Simulation summary

- Ga3PAsSb (space group Cm, No. 8): DFT-r2SCAN effective mass of electrons 0.06 mₑ
- CsCa4P2As (space group P4/mmm): r2SCAN+D3(BJ) effective mass of electrons 0.61 mₑ